Simulation summary

According to r2SCAN, TlInO2 (I-42d) has a net spin moment of 0.00 μ_B/atom.
According to r²SCAN+D4, tungsten(VI) dioxydiiodide (No. 15) has a theoretical density of 6.28 g cm⁻³, a formation energy with respect to competing phases of -29 meV atom⁻¹ and a density of states at the Fermi level of 0.05 per eV per atom. Experiment gives WO2I2 (phase not stated) a density of 6.39 g/cm³.